Computed values

Formula  Space group  Method  Lattice contribution to the thermal conductivity at room temperature, maximized over direction (Boltzmann equation, r2SCAN functional) [W/(m·K)]
stannite Cu₂ZnSiTe₄  I4̄2m  r2SCAN  9.29